Formula	System	Functional	Remark	Absolute energy difference between the two domains [eV]
Al_Hf at the 180° domain wall on (010) in polar orthorhombic Hf0.5Zr0.5O2 (space group Pca2_1)	with the tetragonal pattern kept and the polar layers in register, cations ordered in planes that alternate along c, at +1% biaxial strain across the polar axis, charge -1, defect at (0, 0, 0) of the non-polar parent's cell, one defect per 53 Å² of wall	HSE06 on r2SCAN+rVV10 geometries	not checked against measurements; uncorrected for its images' field, which can attract the wall	0.001
interstitial O at the 180° domain wall on (010) in polar orthorhombic (Pca21) Hf0.5Zr0.5O2	Pbca-like wall with tetragonal mode reversed and polar layers in registry, layered cation order along c, q = -2, defect at (0, 0, 0.5) in the nonpolar parent cell, one defect per 53 Å² of wall	LDA on r2SCAN+rVV10 geometries	not checked against measurements; the defect partly reverses its neighbours; the defect changes its form as the wall passes; uncorrected for its images' field, which can attract the wall	0.001
La_Hf at the 180° domain wall on (100) in polar orthorhombic Hf0.5Zr0.5O2 (space group Pca2_1)	with the tetragonal pattern reversed and the polar layers in register, cations ordered in planes that alternate along c, charge -1, defect at (0, 0, 0) of the non-polar parent's cell, one defect per 51 Å² of wall	HSE06 on r2SCAN+rVV10 geometries	not checked against measurements; uncorrected for its images' field, which can attract the wall	0.004
paired Y_Hf and V_O at the 180° DW on (010) in o-HfO2 (Pca2_1)	same sign of tetragonal distortion in both domains, no polar-layer offset, defect of charge +1 at fractional coordinates (0, 0, 0) and (0.25, -0.25, -0.25) of the paraelectric parent, 3-coordinated oxygen site, wall area 53 Å² per defect	r2SCAN on r2SCAN+rVV10 geometries	not checked against measurements; uncorrected for its images' field, which can attract the wall; the defect changes its form as the wall passes	0.108
La in place of Hf paired with a vacancy of O at the head-to-tail 90° domain wall on (011) in polar orthorhombic (Pca21) HfO2	a twin that exchanges b and c, by the operation (a,c,b), charge +1, defect at (0.5, 0, 0.5) and (0.25, -0.25, 0.75) of the non-polar parent's cell, 3-fold O site, one defect per 74 Å² of wall	PBEsol on r2SCAN+rVV10 geometries	not checked against measurements; the periodic cell distorts the wall's potential step; uncorrected for its images' field, which can attract the wall	0.271
paired Y_Hf and V_O at the 180° DW on (100) in o-Hf0.5Zr0.5O2 (Pca2_1)	wall retaining the tetragonal pattern and polar-layer alignment, layer-by-layer cation order along [001], q = +1, defect at reduced coordinates (0, 0, 0) and (0.25, -0.25, 0.25) of the nonpolar parent structure, 3-fold oxygen site, 51 Å² of wall per defect	r2SCAN+rVV10	not checked against measurements; the defect changes its form as the wall passes; uncorrected for its images' field, which can attract the wall	0.136
Al in place of Hf paired with a vacancy of O at the 180° domain wall on (100) in polar orthorhombic (Pca21) HfO2	with the tetragonal pattern reversed and the polar layers in register, charge +1, defect at (0, 0, 0) and (0.25, -0.25, 0.25) of the non-polar parent's cell, 3-fold O site, one defect per 51 Å² of wall	LDA on r2SCAN+rVV10 geometries	not checked against measurements; the defect changes its form as the wall passes; uncorrected for its images' field, which can attract the wall	0.022
paired Al_Zr and V_O at the 180° DW on (100) in o-ZrO2 (Pca2_1)	with the tetragonal pattern reversed and the polar layers in register, charge +1, defect at (0, 0, 0) and (0.25, -0.25, -0.25) of the non-polar parent's cell, 3-fold O site, one defect per 51 Å² of wall	HSE06 on r2SCAN+rVV10 geometries	not checked against measurements; the defect partly reverses its neighbours; the defect changes its form as the wall passes; uncorrected for its images' field, which can attract the wall	0.438